DFT-r2SCAN gives a Ga atom (bonded to 4 O; 3.05 Å from the defect) at an O vacancy holding one H (charge +1; as H on metal; the missing O was bonded to 3 Ga and 1 Zn; nearest metals Ga at 2.1 Å, Zn at 2.2 Å, Ga at 2.4 Å, Ga at 2.5 Å and Ga at 3.1 Å) in underdense amorphous InGaZnO4 of density 5.53 g/cm³ (remark: such values missed their lab check; a learned potential made the glass; the structure isn't a minimum in HSE06) a ⁷¹Ga QCC (C_Q) of 14.5 MHz and a η_Q of 0.49.
DFT-r2SCAN predicts that a Ga atom (bonded to 4 O; 3.90 Å from the defect) at interstitial H (charge +1; as a hydroxyl; nearest metals Zn at 2.5 Å, Zn at 2.5 Å, In at 2.7 Å, Zn at 2.7 Å and In at 3.0 Å) in amorphous oxide with a metal composition of In:Ga:Zn = 2:1:3 (remark: such values missed their lab check; a learned potential made the glass) has a ⁷¹Ga QCC (C_Q) of -7.9 MHz and a η_Q of 0.58.
HSE06 on r2SCAN geometries gives a Ga atom (bonded to 4 O; 2.39 Å from the defect) at interstitial H (charge +1; as a hydroxyl; nearest metals Ga at 2.4 Å, Zn at 2.5 Å, Zn at 2.8 Å, Zn at 2.9 Å and Zn at 2.9 Å) in amorphous oxide with a metal composition of In:Ga:Zn = 1:3:2 (remark: such values missed their lab check; a learned potential made the glass) a ⁷¹Ga QCC (C_Q) of 9.3 MHz.
LAK on r2SCAN geometries predicts that a Ga atom (bonded to 4 O; 3.61 Å from the defect) at interstitial H (charge -1; as H on metal; nearest metals In at 1.7 Å, In at 3.1 Å, In at 3.3 Å, Ga at 3.6 Å and Zn at 3.7 Å) in amorphous oxide with a metal composition of In:Ga:Zn = 3:1:2 (remark: such values missed their lab check; a learned potential made the glass; usually not the lowest form at this charge) has a ⁷¹Ga QCC (C_Q) of -10.3 MHz.
HSE06 on r2SCAN geometries predicts that a Ga atom (bonded to 5 O; 3.63 Å from the defect) at an O vacancy (charge 0; the missing O was bonded to 1 Ga and 3 Zn; nearest metals Zn at 1.5 Å, Zn at 1.6 Å, Zn at 1.6 Å, Ga at 2.7 Å and In at 3.5 Å) in amorphous In-Ga-Zn oxide (In:Ga:Zn = 1:2:1) (remark: such values missed their lab check; a learned potential made the glass; the sign means little, as η is near 1) has a ⁷¹Ga QCC (C_Q) of 8.8 MHz.
r2SCAN with semicore states gives a Ga atom (bonded to 5 O at 1.85 to 1.99 Å) in amorphous oxide with a metal composition of In:Ga:Zn = 2:3:1 (quenched structure 2, no defects) (remark: such values missed their lab check; a learned potential made the glass) a ⁷¹Ga QCC (C_Q) of -7.4 MHz.
DFT-r2SCAN predicts that a Ga atom (bonded to 5 O; to 4 O without the defect; 3.61 Å from the defect) at interstitial H (charge -1; as H on metal; nearest metals In at 1.9 Å, In at 2.3 Å, In at 2.7 Å, In at 3.2 Å and Ga at 3.4 Å) in amorphous In-Ga oxide (In:Ga = 1:1) (remark: such values missed their lab check; a learned potential made the glass; usually not the lowest form at this charge) has a ⁷¹Ga QCC (C_Q) of 22.9 MHz and a η_Q of 0.72.
LAK on r2SCAN geometries predicts that a Ga atom (bonded to 4 O; 2.96 Å from the defect) at an O vacancy (charge +2; the missing O was bonded to 2 Ga; nearest metals Ga at 2.4 Å, Ga at 2.7 Å, Ga at 3.0 Å, Ga at 3.3 Å and Ga at 3.5 Å) in amorphous Ga2O3 (remark: such values missed their lab check; a learned potential made the glass) has a ⁷¹Ga QCC (C_Q) of -22.8 MHz.
HSE06 on r2SCAN geometries gives a Ga atom (bonded to 4 O; 3.16 Å from the defect) at interstitial H (charge +1; as a hydroxyl; nearest metals In at 2.7 Å, Ga at 2.7 Å, In at 2.8 Å, In at 2.8 Å and Ga at 3.2 Å) in amorphous oxide with a metal composition of In:Ga:Zn = 4:2:3 (remark: such values missed their lab check; a learned potential made the glass) a ⁷¹Ga QCC (C_Q) of 16.1 MHz.
LAK on r2SCAN geometries predicts that a Ga atom (bonded to 4 O; to 5 O without the defect; 1.72 Å from the defect) at an O vacancy (charge 0; the missing O was bonded to 1 In and 2 Ga; nearest metals Ga at 1.6 Å, Ga at 1.7 Å, In at 2.0 Å, Ga at 3.0 Å and Ga at 3.3 Å) in amorphous oxide with a metal composition of In:Ga:Zn = 1:4:1 (remark: such values missed their lab check; a learned potential made the glass) has a ⁷¹Ga QCC (C_Q) of -8.4 MHz.
r2SCAN with semicore states predicts that a Ga atom (bonded to 4 O at 1.79 to 1.86 Å) in amorphous Ga-Zn-O with Ga:Zn = 5:1 (quenched structure 2, no defects) (remark: such values missed their lab check; a learned potential made the glass) has a ⁷¹Ga QCC (C_Q) of -16.4 MHz.
HSE06 on r2SCAN geometries predicts that a Ga atom (bonded to 5 O; to 4 O without the defect; 3.20 Å from the defect) at an O vacancy (charge 0; the missing O was bonded to 1 Ga and 3 Zn; nearest metals Zn at 1.5 Å, Zn at 1.6 Å, Zn at 1.9 Å, Ga at 2.6 Å and Zn at 3.1 Å) in amorphous oxide with a metal composition of In:Ga:Zn = 1:3:6 (remark: such values missed their lab check; a learned potential made the glass; includes a lasting rearrangement of the glass) has a ⁷¹Ga QCC (C_Q) of -12.4 MHz.